Within r2SCAN+U, Tl2NiMnO6 in R3 is found to have a density of 9.18 g/cm³ and an energy above competing phases of 38 meV/atom.
YCu2Ag3 in P6/mmm was studied in DFT (r2SCAN), where its density equals 8.23 g/cm³, its energy above competing phases equals 133 meV/atom and its states at Fermi level equals 0.51 per eV per atom.
TmRh2P2 in P-3m1 was studied in DFT (r2SCAN), where its density equals 8.70 g/cm³, its energy above competing phases equals 30 meV/atom and its states at Fermi level equals 0.46 per eV per atom.
stannite CuZn2GaS4 was studied in DFT (r2SCAN), where its density equals 4.27 g/cm³, its energy above competing phases equals 3 meV/atom and its cohesive energy equals 3.53 eV/atom.
LaIrH3 in Cmcm (ISPIN = 1) was studied in DFT (r2SCAN), where its density equals 9.45 g/cm³, its cohesive energy equals 4.27 eV/atom and its states at Fermi level equals 0.083 per eV per atom.
CsNaHfF6 in P63mc was studied in r2SCAN+rVV10, where its density equals 4.22 g/cm³, its energy above competing phases equals 72 meV/atom and its cohesive energy equals 5.20 eV/atom.
Cd3Si8C8 in P3m1 was studied in DFT (r2SCAN), where its density equals 4.74 g/cm³, its energy above competing phases equals 30 meV/atom, its cohesive energy equals 5.56 eV/atom and its states at Fermi level equals 0.05 per eV per atom.
Within DFT (r2SCAN), BaTl2In2 in I4/mmm is found to have a density of 8.10 g/cm³, an energy above competing phases of 52 meV/atom, a cohesive energy of 2.57 eV/atom and a states at Fermi level of 0.26 per eV per atom.
Ti2B2N in R-3m was studied in DFT (r2SCAN), where its density equals 4.90 g/cm³, its energy above competing phases equals 25 meV/atom, its cohesive energy equals 6.73 eV/atom and its states at Fermi level equals 0.20 per eV per atom.
Within DFT (r2SCAN), hexagonal perovskite Ba5Nb4O15 is found to have a density of 6.24 g/cm³, an energy above competing phases of -42 meV/atom and a cohesive energy of 6.48 eV/atom.
Th3Si5H in P-62m was studied in DFT (r2SCAN), where its density equals 7.73 g/cm³, its energy above competing phases equals 7 meV/atom, its cohesive energy equals 5.48 eV/atom and its states at Fermi level equals 0.59 per eV per atom.
Within DFT (r2SCAN), LaNi2H6 in P6/mmm is found to have a density of 5.79 g/cm³, an energy above competing phases of -91 meV/atom, a cohesive energy of 3.49 eV/atom and a states at Fermi level of 0.09 per eV per atom.